Simulation summary

## Ga5Al3P5As3 (space group P3m1)
LDA results
remark: doubtful: it includes the strain energy of another functional's geometry
formation energy: -0.43 eV per atom

## Li2ThPbSe4 (space group No. 10)
PET-MAD-S 1.6 (machine-learned potential) results
shear modulus (Hill average): 21.58 GPa
Young's modulus (Hill average): 54.56 GPa
Poisson's ratio (Hill average): 0.264
longitudinal speed of sound in a polycrystal: 3.261 km/s
transverse speed of sound in a polycrystal: 1.847 km/s
elastic Debye temperature: 208.5 K

## SrCoO6Br (space group No. 149)
PBEsol results
remark: doubtful
static dielectric constant: 13.2

## B2PSb (space group No. 12)
HSE06 results
formation energy: 0.96 eV per atom

## CdWS4 (space group No. 88)
MACE-MPA-0 (machine-learned potential) results
remark: without LO-TO splitting
highest zone-center phonon: 457 cm⁻¹

## Be4CdTe5 (space group I-4m2)
LDA results
formation energy: -0.32 eV per atom

## CuPt-ordered InGaP2, (10-10)-plane biaxial strain: +3%
TASK results
calculated band gap: 1.34 eV
experiment: unstrained Ga0.5In0.5P (CuPt-ordered, R3m): band gap = 1.85 eV (298 K, ordered alloy, smallest gap observed)

## Pb6SSe3Te2 (space group No. 12)
PBEsol results
remark: doubtful: the gap is so narrow that the bands may be inverted
hole mass (harmonic mean over directions): 0.110 m_e

## Hf2TaAl (space group No. 123)
HSE06 results
calculated band gap: 0.00 eV

## Ga2Al5As2Sb5 (space group No. 160)
HSE06 results
calculated smallest direct gap: 0.982 eV

## YZn2Ga2 (space group No. 139)
PBEsol results
phonon-limited resistivity at 300 K: 14.4 μΩ cm

## PdS6F2 (space group C2/m)
HLE16 results
calculated band gap: 1.09 eV

## Pd3CuZn2 (space group No. 123)
HSE06 results
remark: doubtful: the cell is unstable against strain in DFT
elastic constant C11: 141.5 GPa
elastic constant C12: 167.8 GPa
elastic constant C13: 126.1 GPa
elastic constant C33: 194.8 GPa
elastic constant C44: 72.31 GPa

## TiPSe (space group No. 71)
PET-OMat-S (machine-learned potential) results
lowest optical phonon at the zone centre (negative if imaginary): 129.8 cm⁻¹

## Hf2ZrTi3N6 (space group C2/m)
PET-MAD-S 1.6 (machine-learned potential) results
remark: without LO-TO splitting
highest zone-center phonon: 555 cm⁻¹

## TeAsI (space group No. 156)
LDA results
lowest optical phonon at the zone centre (negative if imaginary): 81.92 cm⁻¹